Computed values

Task: estimate the r2SCAN+rVV10 result for the etch step (*Si)2(*SiF)SiF → the surface without it + SiF2(g) (SiF2 leaving, with its neighbour's F; doped with As; As in place of a subsurface Si, two bonds from the site) on F-terminated Si(100)-(2×1) (one F per dimer atom) (cell area 1.18 nm²) (remark: for the first to leave a perfect terrace; for very heavy doping, and the dopant's effect is uncertain by about 0.1 eV; its k-points omit Γ, so the gap may be too wide).
Answer: theoretical band gap E<sub>g</sub> of the thin slab after reaction (surface states included, any gas-phase product removed) 0.18 eV

Q: What does HSE06-D3(BJ)//r2SCAN+rVV10 give for the etch step (*NH)SiF2(CH3) + H2O(g) → *NH2 + SiF2(CH3)(OH)(g) (H2O breaking the last Si-N back bond) on single-silanol-terminated (101) surface of α-cristobalite SiO<sub>2</sub> with a hydroxyl density of 4.9 nm⁻² (cell area 1.63 nm²)?
A: The theoretical E<sub>g</sub> of the thin slab before reaction, surface states included is 6.91 eV, the slab valence band maximum (VBM) including surface states, relative to vacuum, before reaction is -8.00 eV, the E<sub>LUMO</sub> (slab, before reaction, vs. vacuum) is -1.09 eV, the theoretical E<sub>gap</sub> (thin slab, incl. surface states, TS) is 7.34 eV, the theoretical band gap E<sub>g</sub> of the thin slab after reaction (surface states included, any gas-phase product removed) is 6.97 eV and the highest occupied energy level of the slab relative to vacuum after the reaction step and removal of any gaseous product is -8.25 eV.

Task: estimate the r2SCAN+rVV10 result for the etch step SOCl2(g) → Cl (on 1 Si) + SOCl (on 1 N and 1 Si) (SOCl2 breaking its S-Cl bond) on bare (0001) surface of β-Si<sub>3</sub>N<sub>4</sub> (cell area 1.50 nm²) (remark: a lower product lies off this path; the surface is metastable, as it has a lower form).
Answer: theoretical E<sub>gap</sub> (thin slab, incl. surface states, products adsorbed) 1.65 eV

Task: estimate the r2SCAN+rVV10 result for the etch step Br2(g) → Br (on 1 Ge) + Br (on 1 O) (Br2 breaking its Br-Br bond) on adsorbate-free rutile GeO<sub>2</sub>(110) (cell area 1.07 nm²) (remark: may be too low, as electrons may enter the slab's coarsely sampled conduction band; sensitive to the slab's thickness).
Answer: theoretical E<sub>gap</sub> (thin slab, incl. surface states, TS) 0.82 eV